DFT results

MgAl2O4 spinel in Fd-3m, ion: Li, by: interstitial, directions: 1 by r2SCAN (on a learned potential's structures, which DFT didn't relax again where its forces were small, with any size correction from that potential's own relaxations) => migration barrier for interstitial Li along the easiest path 0.72 eV